Calculated properties

| formula | symmetry | system | functional | remark | surface energy per unit area [J/m2] |
|---|---|---|---|---|---|
| WPt3 | Pmmn | (010) surface | r2SCAN | - | 2.1 |
| Al₃BBeNiO₈ | Pmc2₁, no. 26 | (100) facet | r2SCAN+U | - | 1.4 |
| CMo | Immm, no. 71 | (107) facet | PBEsol | - | 2.9 |
| Hf5NbC6 | P3112 | (10-13) surface | r2SCAN | - | 3.0 |
| Al₃AsCa₁₁Ga₈MgN₃₆Si₁₂ | P1, no. 1 | (11̄0) facet | r2SCAN | - | 1.7 |
| AlCuPt₂ | I4/mmm, no. 139 | (213) facet | r2SCAN+rVV10 | - | 2.2 |
| C₃OScZr₃ | Amm2, no. 38 | (102) facet | r2SCAN | - | 1.5 |
| As₁₅Br₁₅S₁₆Te₂ | P1, no. 1 | (102) facet | r2SCAN+rVV10 | - | 0.1 |
| In₃₁NbSe₃₂ | R3m, no. 160 | (112̄0) facet | r2SCAN+rVV10 | perhaps lowered by a distortion | 0.7 |
| K₂O₃Ti | Cc, no. 9 | (100) facet | r2SCAN | may be polar | 0.6 |
| Nb₆O | Fddd, no. 70 | (012) facet | PBEsol | - | 2.5 |
| L12 AlCu₃ | Pm3̄m, no. 221 | (110) facet | r2SCAN | - | 1.7 |
| W3SeS5 | Cc | (001) surface | r2SCAN+rVV10 | - | 0.2 |
| Ca₃SSeTe | Imm2, no. 44 | (103) facet | r2SCAN | - | 0.4 |
| GaPtSi | R3̄m, no. 166 | (011̄8) facet | r2SCAN | - | 1.1 |
| Al₄GaN₅ | P2₁, no. 4 | (301) facet | r2SCAN+rVV10 | - | 2.6 |